Simulation summary

compound & symmetry & case & method & remark & result \\
\hline
V_O in a-Ga-Zn-O (Ga:Zn = 1:2) & - & number of atoms: 156, sample index: 1 & HISS + transition-state theory with r2SCAN prefactors & a learned potential made the glass; not checked against measurements & activation energy of the defect diffusion coefficient, charge +2, 100–400 °C 1.65 eV; log10 of the diffusion pre-exponential factor D$_{0}$ in cm²/s, charge state +2, 100 to 400 °C -0.7 \\
wurtzite GaN alloyed with Y at 33.3% of the cation sites & - & (0001) film, ε$_{xx}$ = ε$_{yy}$ = -1%, single SQS cell (Ga$_{32}$Y$_{16}$N$_{48}$) & DFT-PBEsol & not checked against measurements & lattice parameter a 3.363 Å; c-axis length 5.352 Å \\
RuSi & Pm$\bar{3}$m, No. 221 & one Cl atom captured by the Si monovacancy, 8 Ru and 6 Si around Cl, counting Si vacancy formation relative to pure Si, Cl supplied by HCl with loss of H$_{2}$ & RPBE on rescaled r2SCAN geometries & not checked against measurements & heat of solution without zero-point correction 5.08 eV; solution energy including r2SCAN zero-point energy 5.07 eV \\
nitrogen incorporated in place of oxygen in an amorphous Ga-Zn-O network (Ga-to-Zn ratio of 5 to 1) & - & q = 0, d(N–Ga) = 1.86, 1.90, 1.98 Å & DFT (r2SCAN) & a learned potential made the glass & Bader partial charge on that nitrogen -1.18 e \\
a-InGaZnO$_{4}$ (6.9 OH/nm²) & - & surface Ga atom (bonded to H and 3 O; 1.0 Å below the adsorbate-free surface's top heavy atom) beside reacted SiH(NMe2)3 (split into C6H18N3Si (on O) and H (on Ga)), coverage 0.86 × 10¹⁴ cm⁻² & HSE06 ΔSCF on r2SCAN+rVV10 geometries & its lab check passed, but had no case like this; one small patch, and a learned potential made the glass; the surface is metastable, as it has a lower form; its calibration, in a metal, may not carry over; other products may be lower & Ga 2p3/2 XPS binding energy referred to the vacuum level of the surface before adsorption and calibrated to a single measured peak 1122.05 eV \\
amorphous Ga$_{2}$O$_{3}$ & - & O atom (bonded to 3 Ga at 1.85 to 2.06 Å), defect-free, melt-quenched sample 1 & LAK on r2SCAN geometries & such values missed their lab check; a learned potential made the glass & C_Q(¹⁷O) 4.99 MHz \\
the reaction Al(CH3CH(CH2)CH3)(acac)* → Al(CH3CH(CH2)CH3)* + acac* on Al-terminated θ-CuAl2(001) & - & acac: acetylacetonate & rev-vdW-DF2 & this method puts whole depositions too far uphill; the surface itself rearranges & surface reaction energy ΔE, each adsorbate in its own cell 0.56 eV \\
Cl loss from SiClN(C(CH$_{3}$)(NCH(CH$_{3}$)$_{2}$))(CH(CH$_{3}$)$_{2}$)* to give SiN(C(CH$_{3}$)(NCH(CH$_{3}$)$_{2}$))(CH(CH$_{3}$)$_{2}$)* + Cl* on CoSi(100) (Co/Si-terminated) & - & - & optB88-vdW//rev-vdW-DF2 & not checked against measurements & surface reaction energy ΔE, each adsorbate in its own cell 0.19 eV \\
isolated Co atom adsorbed on a bare, distorted cubic TaN(100) slab & - & adsorbed without reacting with the surface & DFT-PBEsol & the same calculation in r2SCAN+rVV10 missed its lab check; a soft, vacancy-free slab, unlike the real crystal & binding energy relative to the free atom (positive = bound) 3.90 eV \\
complex of Ta_Mo and a nearby H adatom in unsupported monolayer 2H-MoTe$_{2}$ & - & - & hybrid DFT (HSE06) & the same atoms are lower as another defect; such sites, shapes and spins missed their lab check & nearest-neighbour Ta–H distance in charge state 0 1.83 Å; Bader (QTAIM) charge of the Ta atom, q = 0 1.30 e; nearest-neighbour H–Ta distance in charge state 0 1.83 Å; Bader (QTAIM) charge of the H atom, q = 0 -0.25 e; nearest-neighbour Ta–H distance in charge state -1 1.86 Å; Bader (QTAIM) charge of the Ta atom, q = -1 1.31 e \\
gas-phase reaction BiH2(nPr) → BiH + C3H8 & - & - & PBE0-D3(BJ) & not checked against measurements; spin-orbit coupling is treated only roughly & enthalpy change of the reaction at 298 K -18.8 kJ mol⁻¹; ΔS$_{rxn}$ at 298 K and 1 bar 128 J/(mol K) \\
gas-phase reaction InCl2(NHMe) → InCl2 + NHMe & - & - & a collision-limit estimate on ωB97M(2)//PBE0-D3(BJ) & not checked against measurements & log10 of the upper-bound first-order rate constant (s⁻¹) in the high-pressure limit at 200 °C -10.2; log10 of the upper-bound first-order rate constant (s⁻¹) in the high-pressure limit at 300 °C -5.2; log10 of the upper-bound first-order rate constant (s⁻¹) in the high-pressure limit at 400 °C -1.6 \\
the gas-phase dissociation ZrCl4(NHMe2)⁻ → ZrCl3(NHMe2)⁻ + Cl & - & - & ωB97M-V//ωB97X-D3(BJ) & not checked against measurements; a ground state's spin is unsure; spin-contaminated & dissociation energy at 0 K 5.24 eV \\
an isolated pair of neutral Sr and I atoms & - & lowest electronic state found, classical scattering by the repulsive part of the potential, Sr striking I at rest, by laboratory energy & scalar-relativistic r2SCAN & not checked against measurements & nuclear contribution to the stopping cross section at 169 eV 486 eV Å²; nuclear contribution to the stopping cross section at 507 eV 870 eV Å²; nuclear contribution to the stopping cross section at 1690 eV 1550 eV Å²; nuclear contribution to the stopping cross section at 5071 eV 2450 eV Å² \\
gas-phase DEA reaction TaO(NH$_{2}$)$_{3}$ + e⁻ → Ta(NH$_{2}$)$_{3}$ + O⁻ & - & - & r2SCAN-D4//ωB97X-D3(BJ) & not checked against measurements & thermochemical threshold E$_{th}$(0 K) 7.16 eV \\
clean cobalt (0001) surface & - & MoCl5 adsorbed on a full inhibitor layer of acetylacetone (enol) (bound by Hacac → C5H7O2* + ½ H2; 2.7 per nm²), cell footprint 1.47 nm² & rev-vdW-DF2//r2SCAN+rVV10 & not checked against measurements; the adsorbed precursor is ionized, so this holds only at about one per cell; the inhibitors move aside, over an unknown barrier & molecular E$_{ads}$, negative for exothermic adsorption -1.18 eV \\
a free-standing (001) film of 6 cation layers cut from polar orthorhombic (Pca21) HfO2 & - & polar axis c, with 1 × (O replaced by NH) on each face per 26 Å² cell, faces named by its polarization as cut & one-shot HSE06 on r2SCAN+rVV10 orbitals and geometries & not checked against measurements; the film left that phase as it relaxed, and what it became depends on the search & slab excess energy over the bulk crystal and isolated NH$_{3}$ and H$_{2}$O at 0 K, divided by the combined area of both faces 2.025 J m⁻²; E − E$_{ref}$ (ref.: bulk monoclinic P21/c with isolated NH$_{3}$ and H$_{2}$O at 0 K) 623.9 meV per cation \\
otherwise H-covered Si(110) & - & band of the rock of SiH2 bonded to Ge and Si (mixed with the rock of SiH3 bonded to Si; one mode per cell) at the reacting site after the step Si2H6(g) → Si2H5* + H* (at two bonded surface atoms (bare Ge and bare Ge)), 1.3 nm² cell & rev-vdW-DF2 & the product may have lower forms; less sure, as it couples to atoms that were held & harmonic vibrational frequency 315 cm⁻¹ \\
the gas-phase oxidative addition Rh(acac)(CO) + H2O → RhH(acac)(OH)(CO) & - & acac: acetylacetonate & r2SCAN-D4//ωB97X-D3(BJ) & the same calculation in ωB97M-V missed its lab check on transition metals' reaction enthalpies & ΔH of reaction at 298 K -57.8 kJ mol⁻¹ \\
thallium–bismuth neutral-atom pair in isolation & - & lowest state found, impact parameter b = 0, vs. E$_{cm}$ & scalar-relativistic r2SCAN & not checked against measurements; lacks spin-orbit coupling, which matters here & minimum internuclear distance at a collision energy of 1 eV 2.252 Å; minimum internuclear distance at a collision energy of 3 eV 2.108 Å; minimum internuclear distance at a collision energy of 10 eV 1.868 Å; minimum internuclear distance at a collision energy of 30 eV 1.620 Å; minimum internuclear distance at a collision energy of 100 eV 1.339 Å \\
non-defect Hf-O bond near the interface of a-In$_{2}$O$_{3}$ covered by a-HfO$_{2}$ & - & 2.0 Å into the amorphous HfO2 from interface 1, total charge 0, reaction: Hf-O + H2 → Hf-H + H-O & HISS & one path at one site in one model; an end point may not be fully relaxed; the path dips below its end; the products have a lower arrangement; not checked against measurements & E$_{FS}$ − E$_{IS}$ 0.66 eV \\
nitrogen-doped polar orthorhombic HfO$_{2}$ (space group Pca2_1), N on 3.12% of anion sites, compensating V_O on 1.56% of O sites & - & σ = 0, Hf$_{32}$O$_{61}$N$_{2}$ supercell & hybrid DFT (HSE06) & not checked against measurements & isotropic aggregate bulk modulus, (K$_{V}$ + K$_{R}$)/2 224 GPa; isotropic aggregate shear modulus, (G$_{V}$ + G$_{R}$)/2 115 GPa \\
dissociative attachment process e + MoCl$_{2}$Br$_{2}$ → Br + MoCl$_{2}$Br⁻ in the gas phase & - & - & CCSD(T)//ωB97X-D3(BJ) & not checked against measurements; some of this molecule's thresholds have a large triples correction & thermochemical threshold E$_{th}$(0 K) 0.19 eV \\
β-N$_{4}$Si$_{3}$ & - & titanium dopant on a silicon site paired with a nitrogen vacancy defect, charge -3, spin 1, on the N site with 3 Si at a mean 1.74 Å, about Cs symmetry, nucleus: Si with 3 N at 1.79 to 1.84 Å and 1 Ti at 2.48 Å, 2.48 Å from the atom with the most spin, mean of 2 alike & hybrid DFT (HSE06) & the ground state is unsure & net unpaired spin inside the atomic Voronoi polyhedron 0.107 electrons; local s-channel spin population (PAW-sphere projection) -0.013 electrons; PAW-sphere p spin population of the atom 0.008 electrons; atomic d spin population ρ$_{d}$ (PAW sphere) 0.016 electrons \\